First-principles data

Crystal & Space group & System & Functional & Result \\
\hline
ordered Mg$_{0.75}$Cd$_{0.25}$O & Pm$\bar{3}$m & +2% biaxial strain in the (110) plane, other dimensions held & PBEsol & mean distance to the nearest neighbour 2.220 Å; shortest distance from O to its first shell of neighbours 2.220 Å; longest distance from O to its first shell of neighbours 2.242 Å \\
BiGaCu$_{6}$ & P$\bar{6}$m2 & +1% biaxial strain in the (0001) plane, other dimensions held & PBE & mean distance to the nearest neighbour 2.603 Å; shortest distance from Bi to its first shell of neighbours 2.813 Å; longest distance from Bi to its first shell of neighbours 2.866 Å \\
body-centered tetragonal indium & - & +3% biaxial strain in the (001) plane, other dimensions held & PBE & mean distance to the nearest neighbour 3.415 Å \\
molybdenum monocarbide & P6$_{3}$/mmc & on the lattice of MoN & PBE & mean distance to the nearest neighbour 2.178 Å; mean distance from the C site to its 6 nearest neighbours 2.178 Å \\
sodium hydroxide & Pbcm & +1.5% biaxial strain in the (010) plane, other dimensions held & PBEsol & mean distance to the nearest neighbour 1.447 Å; shortest distance from H to its first shell of neighbours 0.988 Å; longest distance from H to its first shell of neighbours 0.988 Å \\
GeSSe & - & sheet, on the lattice of HfSSe & PBEsol & mean distance to the nearest neighbour 2.521 Å; height between the outermost atoms 2.800 Å; mean distance from the Ge site to its 6 nearest neighbours 2.534 Å \\
NiCoRu$_{2}$Si$_{8}$ & Cm & -3% uniaxial strain along [001], other dimensions held & r2SCAN & mean distance to the nearest neighbour 2.274 Å; shortest distance from Ni to its first shell of neighbours 2.251 Å; longest distance from Ni to its first shell of neighbours 2.368 Å \\
ordered W$_{0.75}$Mo$_{0.25}$Se$_{2}$ & Pmm2 & +3% biaxial strain in the (010) plane, other dimensions held & rev-vdW-DF2 & mean distance to the nearest neighbour 2.564 Å; shortest distance from Se to its first shell of neighbours 2.559 Å; longest distance from Se to its first shell of neighbours 2.570 Å \\
TaHfC$_{2}$ & R$\bar{3}$m & on the lattice of TiTaC2 & PBEsol & mean distance to the nearest neighbour 2.176 Å; mean distance from the Hf site to its 6 nearest neighbours 2.210 Å \\
SnPbBa$_{2}$O$_{6}$ & Cmmm & on the lattice of Ba2TiSnO6 & PBEsol & mean distance to the nearest neighbour 2.185 Å; mean distance from the Pb site to its 4 nearest neighbours 2.052 Å \\
ScTaCd2As2 & F222 & - & PBEsol & mean distance to the nearest neighbour 2.776 Å; lattice constant a 5.280 Å; lattice constant b 8.980 Å; lattice constant c 9.320 Å; mean distance from the Cd site to its 10 nearest neighbours 2.928 Å \\
Zr$_{2}$PbSrO$_{6}$ & I4mm & on the lattice of SrPbTi2O6 & PBE & mean distance to the nearest neighbour 2.087 Å; mean distance from the Zr site to its 5 nearest neighbours 1.986 Å \\
ordered Zr$_{0.5}$Hf$_{0.5}$C & P4/mmm & on the lattice of ZrTiC2 & PBE & mean distance to the nearest neighbour 2.266 Å; mean distance from the Hf site to its 6 nearest neighbours 2.273 Å \\
HgCd$_{6}$PbSe$_{8}$ & Pm & +1.5% biaxial strain in the (001) plane, other dimensions held & PBEsol & mean distance to the nearest neighbour 2.679 Å; shortest distance from Se to its first shell of neighbours 2.653 Å; longest distance from Se to its first shell of neighbours 2.912 Å \\
Co$_{5}$IrTa$_{2}$ & Amm2 & -3.6% biaxial strain in the (010) plane, other dimensions held & PBEsol & mean distance to the nearest neighbour 2.432 Å; shortest distance from Ta to its first shell of neighbours 2.439 Å; longest distance from Ta to its first shell of neighbours 2.610 Å \\
Mo4Se7Te & Cm & +2% uniaxial strain along [001], other dimensions held & r²SCAN+D3(BJ) & mean distance to the nearest neighbour 2.547 Å; shortest distance from Te to its first shell of neighbours 2.701 Å; longest distance from Te to its first shell of neighbours 2.716 Å \\